Calculated properties

1. Ge(111) surface covered with adsorbed chlorine, reaction P(SiH3)3(g) + Cl* → P(SiH3)2* + SiH3Cl(g) (exchange with a surface group; the two bonds swap partners) at a surface Ge atom, 1.25 nm² supercell: r²SCAN+rVV10 interatomic distance of the newly created P-Ge bond in the reaction product 2.34 Å